Simulation summary

| formula | symmetry | system | theory | remark | result |
|---|---|---|---|---|---|
| SiO₂(101) (α-cristobalite, single SiOH: 4.9 nm⁻²) | - | surface O atom (bonded to H and Si, and to Sr of the adsorbate; 0.1 Å above the adsorbate-free surface's top heavy atom; one of 2 alike) beside intact adsorbed SrCp2, coverage 0.61 × 10¹⁴ cm⁻² | PBEsol ΔSCF on r2SCAN+rVV10 geometries | its lab check passed, but had no case like this | BE(O 1s) relative to E_vac of the surface prior to adsorption (single-line experimental calibration) 538.59 eV; oxygen 1s core-electron binding energy shift (ΔCEBE) from the same level in the substrate 0.65 eV |
| Si-O bond breaking in silicon oxynitride (modeled by the cluster Si(NH₂)₂(OH)-OSiH₃) by H2O with assistance from NH₃ in aqueous solution | - | +3 explicit H2O, 1 M etchant, associative route, 2nd alternative to the lowest route found | ωB97M-V/SMD//B3LYP-D4 | this method missed its lab check | overall free-energy barrier ΔG‡ (25 °C, largest climb from the reactants or any earlier minimum) 80.4 kJ mol⁻¹ |
| nickel monoaluminide | Pm-3m, cubic | vacancy-mediated migration of vanadium, substituting for Al, as a complex with a vacant Al site | PBEsol on r2SCAN geometries | not checked against measurements; activation energies built on it missed their lab check | activation energy for migration in three dimensions 2.39 eV; highest saddle-point energy for solute jumps, relative to the most stable solute–vacancy pair 2.39 eV |
| ferroelectric Pca2_1 Hf₀.₅Zr₀.₅O₂(001) film sandwiched between O-terminated IrO₂(100) electrodes under short-circuit conditions | - | 8 cation planes thick, ordered alloy, rutile IrO2 strained to fit the film, abrupt single-domain model, polarization counted from cubic fluorite, with 1/2 O added for each outermost cation at its top interface, polarized toward the top interface | r2SCAN+rVV10 | not checked against measurements | bulk value of the average out-of-plane cation–anion polar shift 0.29 Å |
| m-zirconia | - | tantalum substitutional on zirconium next to a calcium substitutional on zirconium, charge 0, spin 1/2, about C1 symmetry, nucleus: Zr with 7 O at 2.04 to 2.27 Å, 2.13 Å from the atom with the most spin | DFT-HSE06 | this charge is never the stable one; the isotropic part lacks core polarization | ⁹¹Zr anisotropic hyperfine coupling constant b (A∥ = a + 2b) 0.59 MHz |
| NH₃-aided aqueous reaction of water with the SiGe model cluster Si(GeH₃)₂(OH)-GeH₃ that breaks the Si–Ge bond | - | 1 M etchant, 3 more waters treated explicitly, associative channel, distinct from the lowest-lying path found | r2SCAN-D4/SMD//B3LYP-D4 | this method missed its lab check; ωB97M-V's barriers for Ge and SiGe are far above those from measured etch rates | overall free-energy barrier ΔG‡ (25 °C, largest climb from the reactants or any earlier minimum) 50.5 kJ mol⁻¹ |
| reaction Co(iPr-amd)2* → Co(CH3CH(CH2)NC(CH3)NCH(CH3)CH3)(iPr-amd)* + H* on Co/Si-terminated CoSi(100) precovered with 10.2 H per nm² | - | 1.56 nm² cell, iPr-amd: N,N'-diisopropylacetamidinate | r2SCAN+rVV10//rev-vdW-DF2 | the same calculation in rev-vdW-DF2 missed its lab check on clean surfaces' barriers; the energy of spin polarization is rev-vdW-DF2's; close to its periodic image, so may depend on the cell's size; the slab's lower magnetic state isn't used; may be bound too weakly, as this method favours another spin | activation energy (E_a) relative to the adsorbed reactant state 0.71 eV |
| magnesium oxide | Fm-3m, cubic | diffusion of interstitial beryllium, path: the lowest for long-range travel, charge +2 | DFT-PBEsol | not checked against measurements | ΔP_min, lowest principal value of the transition-state elastic dipole tensor less the orientational average of the ground-state one (P > 0 for expansion) -6.2 eV; middle eigenvalue of ΔP = P_saddle − ⟨P_ground state⟩, with ⟨ ⟩ the average over orientations (positive for lattice expansion) 3.7 eV; largest eigenvalue of ΔP_ij = P_ij(saddle) − ⟨P_ij(ground state)⟩ averaged over orientations (positive for lattice expansion) 16.9 eV |
| reaction H2* + Cl* → HCl* + H* on Si-terminated IrSi(011) (axes b < a < c) precovered with 8.9 Cl per nm² | - | 1.57 nm² surface supercell | RPBE//rev-vdW-DF2 | not checked against measurements | reaction energy for separately adsorbed reactants and products -0.96 eV |
| antipolar orthorhombic Pbca Hf₀.₅Zr₀.₅O₂ with cation fractions of 12.5% aluminum and 6.25% molybdenum | - | zero stress, one Hf₁₃Zr₁₃Al₄Mo₂O₆₄ special quasirandom structure (SQS) | DFT-PBEsol | not checked against measurements | shortest pseudocubic lattice parameter 4.963 Å; second-longest pseudocubic lattice parameter 5.014 Å; long-axis lattice parameter of the pseudocubic cell 5.183 Å |
| amorphous Al2O3 on amorphous InGa3Zn2O8 | - | Al atom (bonded to 4 O at 1.81 to 1.93 Å and 1 N at 1.84 Å; bonded to the added N; 3.4 Å into the amorphous Al2O3 from the interface) at an O vacancy with added N (charge 0; spin moment 1 μB; 5.2 Å into the amorphous Al2O3 from the interface) in a stack | PBEsol ΔSCF on HSE06 geometries | atoms' shifts narrowly missed their lab check; one small model of the interface; includes a wider rearrangement of the stack; the frozen core made Al's shifts 12% off in test molecules | initial-state contribution to the Al 2p core-level shift relative to the mean line position inside defect-free amorphous Al₂O₃ -0.44 eV; total minus initial-state Al 2p BE shift, both measured from the mean line inside the amorphous Al₂O₃ with the defect absent -0.18 eV |
| amorphous Ga-Zn oxide (Ga:Zn = 1:5) | - | Zn atom (bonded to 4 O; 3.51 Å from the defect) at interstitial H (charge +1; as a hydroxyl; nearest metals Zn at 2.4 Å, Zn at 2.4 Å, Zn at 2.5 Å, Zn at 2.6 Å and Zn at 2.8 Å) | DFT-r2SCAN | not checked against measurements; a learned potential made the glass; includes a lasting rearrangement of the glass; without the cell's charged background, about 0.2 eV higher per unit of positive charge; with the core hole its sign may differ | Zn 1s binding energy shift in the initial-state approximation, relative to the Zn mean in the pristine film 0.42 eV; Zn 1s binding energy shift in the initial-state approximation, relative to the same atom without the defect 0.00 eV |
| chlorine-passivated Si(100)-2×1 surface with one chlorine atom on each dimer atom | - | etch step Cl(g) → Cl (on the site's own Si), with the surface's Ge-Si parted (the first reaction of Cl• near the Si-Si back bond of (*Ge)(*Si)SiCl2; once the site has reacted with 1 Cl2; Ge in place of one of the site's Si neighbours), 1.18 nm² supercell | HSE06-D3(BJ)//r2SCAN+rVV10 | this method missed its lab check on barriers; another bond may react more easily; includes the strain of a crowded layer; its electronic state is in doubt; semilocal DFT tends to lower or remove radicals' barriers; without the halogen atom's spin-orbit coupling | barrier height relative to the separated reactants -0.17 eV |
| rutile TiO2 | P42/mnm | Pd on Ti's site, net spin 1 μB at charge -1 and 2 μB at charge -2 | DFT-r2SCAN | a lower electronic state was found; depends on the cell's size; the host also self-traps holes; such energies were too low in their lab check | vertical optical emission energy, defect to valence band, charge -2 before capture 0.56 eV |
| CHC* → C2* + H* step on the (001) face of Al/Cu-terminated η2-CuAl, indexed with b < c < a | - | - | rev-vdW-DF2 | - | length of the breaking C-H bond in the transition state 1.77 Å; magnitude of the imaginary vibrational wavenumber at the saddle point, slab kept rigid 719 cm⁻¹; Q_ads^TS (Bader, net) -2.18 e; ZPE correction to E_a,fwd -0.11 eV |
| the first transition state in the aqueous oxidation of the Ge-Ge bond of Ge(OGeH3)(GeH3)2-GeH3 (a cluster model of germanium under its native oxide) by peracetic acid | - | 3 further explicit waters, etchant at 1 mol/L, multistep oxidation; at this point: Ge-O forms | ωB97M-V/SMD//B3LYP-D4 | - | Wiberg bond index (WBI) for the Ge-Ge bond to the departing group 0.96; IAO charge on the central Ge atom 0.38 e; IAO partial charge of the leaving germanium atom 0.31 e; WBI of the forming Ge–O bond 0.05 |
| oxygen vacancy with an added fluorine atom near the interface of monoclinic HfO₂(001) deposited on amorphous SiO₂ | - | 1.5 Å from interface 1 in m-HfO₂ | DFT-HSE06 | one site in one model; this method missed its lab check | isotropic 177Hf hyperfine splitting constant of the atom bearing the most spin density, in the 0 charge state -23.5 MHz |
| amorphous oxide with a metal composition of In:Ga:Zn = 5:1:3 | - | Zn atom (bonded to 4 O; 3.15 Å from the defect) at an O vacancy holding one H (charge -1; as H on metal; the missing O was bonded to 1 In, 1 Ga and 1 Zn; nearest metals Zn at 1.5 Å, In at 2.1 Å, Ga at 2.5 Å, Zn at 3.3 Å and Zn at 3.4 Å) | HSE06 on r2SCAN geometries | such values missed their lab check; a learned potential made the glass; it may ionize in a larger cell; metals trap two of the electrons, and in HSE06 such forms are almost never as stable as charge +1 | ⁶⁷Zn C_Q 21.1 MHz |
| Al substituting for Hf at the (110) twin boundary in monoclinic HfO2 | - | substituting for Hf 2.0 Å from the boundary plane, charge -1, one solute atom per 1.15 nm² | DFT-r2SCAN | not checked against measurements; no finite-size charge correction | E_seg vs. substitutional solute in bulk HfO₂ (E_seg < 0: segregation favored) -0.12 eV |
| zircon-type ZrSiO₄ | - | phosphorus substitutional on silicon next to an aluminum substitutional on silicon, q = 0 | DFT-r2SCAN | such values missed their lab check | O 1s binding energy shift relative to defect-free bulk in the initial-state approximation (single atom 1.8 Å from the defect centre) 0.88 eV; O 1s binding energy shift relative to defect-free bulk in the initial-state approximation (single atom 1.9 Å from the defect centre) -0.65 eV; initial-state O 1s core-level binding-energy shift relative to the perfect crystal, averaged over 2 atoms 2.0 Å from the defect center 0.90 eV; initial-state O 1s core-level binding-energy shift relative to the perfect crystal, averaged over 2 atoms 2.1 Å from the defect center -0.69 eV; O 1s binding energy shift relative to defect-free bulk in the initial-state approximation (single atom 3.3 Å from the defect centre) 0.92 eV; O 1s binding energy shift relative to defect-free bulk in the initial-state approximation (single atom 3.5 Å from the defect centre) -0.72 eV |
| a single Ir adatom at a close-packed step of Ag(100) | - | - | transition-state theory on RPBE with r2SCAN+rVV10's prefactor | the same calculation in r2SCAN+rVV10 missed its lab check on barriers; the adatom is metastable, as it's lower once it enters or rearranges the surface; the prefactor is assumed, and may be tenfold off | push-out rate per path for descending the step at 25 °C 4.7e+08 s⁻¹; push-out rate per path for descending the step at 100 °C 2.8e+09 s⁻¹; push-out rate per path for descending the step at 250 °C 2.2e+10 s⁻¹; push-out rate per path for descending the step at 400 °C 6.7e+10 s⁻¹ |
| reaction HI* → H* + I* on Rh(111) precovered with 2.5 Me-amd per nm² | - | 1.57 nm² cell, Me-amd: N,N'-dimethylacetamidinate | rev-vdW-DF2 | this method missed its lab check on clean surfaces' barriers; any barrier to entering the layer is left out; the saddle is mainly another motion than the bond's breaking | apparent activation energy relative to the gas-phase reactant -0.74 eV |
| rutile GeO2 (P42/mnm) with Si on 6.25% of the Ge sites (2.2×10²¹ cm⁻³) | - | periodic array of neutral dopants, at the undoped r2SCAN lattice, no spin-orbit coupling | LAK on r2SCAN geometries | not checked against measurements | host-band free-carrier count per dopant 0.00 |
| HfZrO4 | Pc | C on O's site next to C on O's site, polar orthorhombic phase, Hf and Zr in alternate (001) planes, charge +1, spin 1/2, on the O site with 2 Hf and 2 Zr at a mean 2.19 Å and the O site with 2 Hf and 2 Zr at a mean 2.19 Å, about C1 symmetry, nucleus: Zr with 5 O at 2.04 to 2.25 Å and 2 C at 2.24 to 2.27 Å, 2.24 Å from the atom with the most spin | DD-PBE0 on HSE06 geometries | this charge is never the stable one | net unpaired spin inside the atomic Voronoi polyhedron 0.144 electrons |